Computed values

HfZrO4 in Pc, Al on Zr's site next to W on Hf's site, polar orthorhombic phase, Hf and Zr in alternate (001) planes, charge -2, spin 3/2, about C1 symmetry, nucleus: W with 6 O at 2.08 to 2.24 Å, part of the defect and with the most spin by PBEsol on HSE06 geometries (remark: transition-metal guests' couplings missed their lab check; the orbital term is left out, and may be large; the isotropic part lacks core polarization) → dipolar hyperfine constant T(¹⁸³W) (A∥ = A_iso + 2T) -2.93 MHz